Simulation summary

Q: What does r²SCAN give for the Zr 3d core level of AlB2-type B2Zr (reference: zirconium, in space group 194)?
A: The binding energy with respect to EF is 179.09 eV, the core-level binding energy shift is 0.29 eV, the initial-state contribution to the binding energy shift is -0.22 eV and the final-state part of the XPS binding energy shift is 0.52 eV.

Q: What does r²SCAN give for the Mg 2p core level of MgOY3 (Pm-3m) (reference: magnesium, in space group 194)?
A: The binding energy with respect to EF is 48.31 eV, the core-level binding energy shift is -1.19 eV, the initial-state contribution to the binding energy shift is -1.49 eV and the final-state part of the XPS binding energy shift is 0.29 eV.

Q: What does r²SCAN give for the Ti 2p core level of Cu2Ti (Cmcm) (reference: titanium, in space group 194)?
A: The binding energy with respect to EF is 453.75 eV, the core-level binding energy shift is -0.05 eV, the initial-state contribution to the binding energy shift is 0.33 eV and the final-state part of the XPS binding energy shift is -0.38 eV.

Task: estimate the r²SCAN result for the In 3d core level of Hf2InPt9 (P4/mmm) (reference: indium, in space group 139).
Answer: binding energy with respect to EF 443.91 eV, core-level binding energy shift 0.01 eV, initial-state contribution to the binding energy shift -0.33 eV and final-state part of the XPS binding energy shift 0.34 eV

Task: estimate the r²SCAN result for the Y 3d core level of skutterudite P12Ru4Y (reference: yttrium, in space group 194).
Answer: binding energy with respect to EF 157.24 eV, core-level binding energy shift 1.44 eV, initial-state contribution to the binding energy shift 0.99 eV and final-state part of the XPS binding energy shift 0.45 eV

Q: What does r²SCAN give for the Sc 2p core level of Ge4Sc5 (Pnma) (reference: scandium, in space group 194)?
A: The binding energy with respect to EF is 398.57 eV, the core-level binding energy shift is 0.27 eV, the initial-state contribution to the binding energy shift is 0.09 eV and the final-state part of the XPS binding energy shift is 0.18 eV.

Q: What does HSE give for the Bi 4f7/2 core level of BiIn (P4/nmm)?
A: The binding energy with respect to EF is 155.20 eV.

Q: What does r²SCAN give for the Ti 2p core level of N2TiV (P4/mmm) (reference: titanium, in space group 194)?
A: The binding energy with respect to EF is 455.09 eV, the core-level binding energy shift is 1.29 eV, the initial-state contribution to the binding energy shift is 1.28 eV and the final-state part of the XPS binding energy shift is 0.00 eV.

Q: What does r²SCAN give for the In 3d core level of CaIn3MgRh (Pmma) (reference: indium, in space group 139)?
A: The binding energy with respect to EF is 443.47 eV, the core-level binding energy shift is -0.43 eV, the initial-state contribution to the binding energy shift is -0.40 eV and the final-state part of the XPS binding energy shift is -0.03 eV.

Q: What does r²SCAN give for the Zn 2p core level of In2ScZn (P4/mmm) (reference: zinc, in space group 194)?
A: The binding energy with respect to EF is 1021.56 eV, the core-level binding energy shift is -0.24 eV, the initial-state contribution to the binding energy shift is -0.33 eV and the final-state part of the XPS binding energy shift is 0.09 eV.

Q: What does r²SCAN give for the Pd 3d core level of CuAu-I-type MnPd (reference: palladium, in space group 225)?
A: The binding energy with respect to EF is 336.97 eV, the core-level binding energy shift is 1.89 eV, the initial-state contribution to the binding energy shift is 1.21 eV and the final-state part of the XPS binding energy shift is 0.68 eV.

Q: What does r²SCAN give for the N 1s core level of β-Mo2N (reference: TiN, in space group 225)?
A: The binding energy with respect to EF is 398.02 eV, the core-level binding energy shift is 0.85 eV, the initial-state contribution to the binding energy shift is 0.93 eV and the final-state part of the XPS binding energy shift is -0.08 eV.

Task: estimate the r²SCAN result for the Nb 3d core level of MoNb5 (Cmmm) (reference: niobium, in space group 229).
Answer: binding energy with respect to EF 202.34 eV, core-level binding energy shift 0.04 eV, initial-state contribution to the binding energy shift 0.01 eV and final-state part of the XPS binding energy shift 0.03 eV

Task: estimate the r²SCAN result for the Mo 3d core level of MoGe2 (Pnma) (reference: molybdenum, in space group 229).
Answer: binding energy with respect to EF 227.53 eV, core-level binding energy shift -0.37 eV, initial-state contribution to the binding energy shift -0.36 eV and final-state part of the XPS binding energy shift -0.01 eV

Task: estimate the r²SCAN result for the Zr 3d core level of CSZr2 MAX phase (reference: zirconium, in space group 194).
Answer: binding energy with respect to EF 179.50 eV, core-level binding energy shift 0.70 eV, initial-state contribution to the binding energy shift 0.43 eV and final-state part of the XPS binding energy shift 0.27 eV

Q: What does r²SCAN give for the Hg 4f core level of Hg4S2SeTe (I-42m) (reference: mercury, in space group 166)?
A: The binding energy with respect to EF is 99.52 eV, the core-level binding energy shift is -0.38 eV, the initial-state contribution to the binding energy shift is -0.71 eV and the final-state part of the XPS binding energy shift is 0.33 eV.

Q: What does r²SCAN give for the Th 4f core level of AlRhTh (P-62m) (reference: thorium, in space group 225)?
A: The binding energy with respect to EF is 333.15 eV, the core-level binding energy shift is 0.05 eV, the initial-state contribution to the binding energy shift is -0.24 eV and the final-state part of the XPS binding energy shift is 0.30 eV.

Q: What does r²SCAN give for the Co 2p core level of BCo (Pnma) (reference: CoTe2, in space group 164)?
A: The binding energy with respect to EF is 778.53 eV, the core-level binding energy shift is 0.47 eV, the initial-state contribution to the binding energy shift is 0.55 eV and the final-state part of the XPS binding energy shift is -0.08 eV.

Task: estimate the r²SCAN result for the Ta 4f core level of B4Ta3 (Immm) (reference: tantalum, in space group 229).
Answer: binding energy with respect to EF 23.03 eV, core-level binding energy shift 1.43 eV, initial-state contribution to the binding energy shift 1.24 eV and final-state part of the XPS binding energy shift 0.19 eV

Q: What does r²SCAN give for the Ir 4f core level of A15 IrTi3 (Pm-3n) (reference: iridium, in space group 225)?
A: The binding energy with respect to EF is 60.14 eV, the core-level binding energy shift is -0.66 eV, the initial-state contribution to the binding energy shift is -0.87 eV and the final-state part of the XPS binding energy shift is 0.21 eV.

Q: What does HSE give for the Te 3d5/2 core level of NiAs-type ScTe (P63/mmc)?
A: The binding energy with respect to EF is 570.88 eV.

Q: What does r²SCAN give for the Te 3d core level of Y7Au2Te2 (Imm2) (reference: NiTe2, in space group 164)?
A: The binding energy with respect to EF is 573.44 eV, the core-level binding energy shift is 0.82 eV, the initial-state contribution to the binding energy shift is 0.13 eV and the final-state part of the XPS binding energy shift is 0.69 eV.

Q: What does r²SCAN give for the Sn 3d core level of Cu3Sn (P6_3/mmc) (reference: white tin, in space group 141)?
A: The binding energy with respect to EF is 485.13 eV, the core-level binding energy shift is 0.23 eV, the initial-state contribution to the binding energy shift is 0.09 eV and the final-state part of the XPS binding energy shift is 0.14 eV.

Q: What does r²SCAN give for the Ga 2p core level of L12 Pt3Ga (Pm-3m) (reference: gallium, in space group 64)?
A: The binding energy with respect to EF is 1116.48 eV, the core-level binding energy shift is 0.08 eV, the initial-state contribution to the binding energy shift is -0.31 eV and the final-state part of the XPS binding energy shift is 0.39 eV.